{"formula": "H2O* dissociation to OH* and H* on the Al/Ni-terminated NiAl(110) surface at a preadsorbed O coverage of 10.7 nm⁻²", "case": "A = 0.94 nm²", "xc": "rev-vdW-DF2", "remark": "the barrier may be too high, as the path starts above the reactants' lowest state; the surface itself rearranges", "O-H distance in the transition state (breaking bond) [Å]": 1.31, "magnitude of the transition state's imaginary frequency (rigid slab) [cm-1]": 1135, "net Bader charge on the adsorbate in the transition state [e]": -0.51, "zero-point correction to the forward barrier [eV]": -0.21}
{"formula": "AlH(acac) on Ru(0001)", "case": "acac: acetylacetonate", "xc": "RPBE//rev-vdW-DF2", "remark": "the same calculation in rev-vdW-DF2 missed its lab check", "formation energy (against Al(s), CH4(g), H2O(g) and H2(g)) [eV]": 3.48}